First-principles data

clean C54-TiSi$_{2}$(001), Cl atom (bonded to Si, and to Ti of the surface) of intact adsorbed SiMe3Cl, adsorption density 0.64 nm⁻² by PBEsol ΔSCF on r2SCAN+rVV10 geometries (remark: not checked against measurements; the thin slab distorts; the surface is metastable, as it has a lower form; at best metastable, as a reacted form is lower) → core-level Cl 2p3/2 binding-energy shift (relative to Cl bonded to Si in gaseous SiMe3Cl, after adding the adsorbate-free surface's work function) -0.83 eV
bare RuAl(110), Cl atom (bonded to Al and 2 Ru of the surface; one of 2 alike) of reacted SnCl4 (split into Cl2Sn (on Ru) and 2 × Cl (on Al and Ru)), coverage 1.00 per nm² by RPBE ΔSCF on r2SCAN+rVV10 geometries (remark: not checked against measurements; other products may be lower) → Cl 2p3/2 XPS chemical shift referenced to Cl bonded to Sn in the free SnCl$_{4}$ molecule after addition of the adsorbate-free surface's work function -2.68 eV